| formula | space group | functional | calculated E<sub>gap</sub> with SO coupling [eV] | experiment |
|---|---|---|---|---|
| monoclinic Ba1 Pt2 Sn2 | P2<sub>1</sub>/m | DFT-r2SCAN | 0.00 | - |
| trigonal Mn2 Pt1 Te6 | P-31m | r²SCAN+rVV10 | 0.00 | - |
| trigonal Ca1 Ge2 In2 | P-3m1 | DFT-HSE06 | 0.00 | - |
| Ba3CdTe2O9 | P-3m1 | DFT-HSE06 | 0.00 | - |
| Zr3Pt4Si4 | Immm | DFT-r2SCAN | 0.00 | - |
| hexagonal In1 Sb1 Sn1 | P6<sub>3</sub>mc | r²SCAN+rVV10 | 0.00 | - |
| Co2Ni6Pt | C2/m | DFT-r2SCAN | 0.00 | - |
| monoclinic Pd2 Se1 Te2 | P2<sub>1</sub>/m | DFT-r2SCAN | 0.00 | - |
| LaPtAuSn2 | P4/nmm | DFT-r2SCAN | 0.00 | - |
| monoclinic Co1 Hf1 P1 | P2<sub>1</sub>/m | DFT-r2SCAN | 0.00 | - |
| RhIr3 | Cmmm | DFT-r2SCAN | 0.00 | - |
| cubic Ir1 Ru1 Y2 | Fm-3m | DFT-r2SCAN | 0.00 | - |
| triclinic Au5 Sn1 | P-1 | DFT-r2SCAN | 0.00 | Au5 Sn1 (R32): band gap = 0 eV (a metal, no gap) |
| monoclinic S3 Si2 Te1 Y6 | C2/m | DFT-HSE06 | 0.00 | - |
| tetragonal Ir2 Mn1 Ta1 | I4/mmm | DFT-r2SCAN | 0.00 | - |
| Ta5VW4 | P4/mmm | DFT-r2SCAN | 0.00 | - |
| orthorhombic Pd3 Pt2 Zn1 | Cmmm | DFT-r2SCAN | 0.00 | - |
| tetragonal As1 Sb1 Sr4 | P4/mmm | DFT-HSE06 | 0.00 | - |
| tetragonal Au1 Ir2 Mg4 | I4/mmm | DFT-r2SCAN | 0.00 | - |
| monoclinic As2 Ba6 N1 Pt1 | P2<sub>1</sub>/c | r²SCAN+rVV10 | 0.00 | - |
| Au5Sb | Cmmm | DFT-r2SCAN | 0.00 | - |
| ZrSbSe | Immm | DFT-HSE06 | 0.00 | - |
| trigonal C1 N1 Sb2 Ti4 | P-3m1 | DFT-r2SCAN | 0.00 | - |
| tetragonal Ir1 Mn1 Zn2 | I4/mmm | DFT-r2SCAN | 0.00 | - |
| Ca4Pd2PtAg | R-3m | DFT-r2SCAN | 0.00 | - |
| orthorhombic Ge2 Hf1 Zr1 | Pmc2<sub>1</sub> | DFT-HSE06 | 0.00 | - |
| rhombohedral Ca1 Ir8 Sr3 | R3m | DFT-r2SCAN | 0.00 | - |
| monoclinic Ir1 Rh5 Zr4 | C2/m | DFT-r2SCAN | 0.00 | - |
| orthorhombic Au2 Ba1 Ga1 | Pnma | DFT-r2SCAN | 0.00 | - |
| tetragonal Rh2 Si2 U1 | I4/mmm | DFT-r2SCAN | 0.00 | - |
| monoclinic Ni1 O12 Os3 Rb2 | C2 | DFT-r2SCAN | 0.00 | - |
| AgSnBi | R-3m | DFT-HSE06 | 0.00 | - |